Computed values

[rev-vdW-DF2] single W atom on freestanding pristine monolayer TaS2 in the 1H phase, where it lands: atoms-in-molecules (AIM) charge on W = 0.76 e, Hirshfeld moment on W = 0.00 μ_B, M_tot = 0 μ_B, nearest-neighbour W–S distance = 2.23 Å, nearest-neighbour W–Ta distance = 2.68 Å
[RPBE] Sb solute at the Σ9(221)[1-10] STGB in fcc Cu, one solute atom per 0.77 nm² (remark: only its sign in r2SCAN was checked against measurements): solute-induced change in the work of separation per solute atom in the Rice-Wang model, solute staying where cleavage leaves it (negative = embrittling) = -1.03 eV
[harmonic transition-state theory on rev-vdW-DF2] reaction W(N(CH3)2)* → W(CH3NCH2)* + H* on Si-terminated tetragonal WSi2(112) (remark: this method missed its lab check on barriers; the barrier may be too low, as DFT didn't follow the whole path): log10(kf/s⁻¹) at 200 °C = 4.7, log10(kf/s⁻¹) at 300 °C = 6.1, log10(kf/s⁻¹) at 400 °C = 7.1, log₁₀(k_−1/s⁻¹), reverse step, per site with θ = 1 for each reacting adsorbate, T = 300 °C = 5.2
[PBEsol] Ti2Cu (space group I4/mmm, no. 139), r2SCAN structure: ballistic conductance per unit area across the (001) plane = 0.446 ×10¹⁵ S/m², ballistic conductance per unit area across the (100) plane = 0.505 ×10¹⁵ S/m², ballistic conductance per unit area across the (110) plane = 0.483 ×10¹⁵ S/m², ballistic conductance per unit area across the (101) plane = 0.499 ×10¹⁵ S/m², ballistic conductance per unit area across the (111) plane = 0.485 ×10¹⁵ S/m²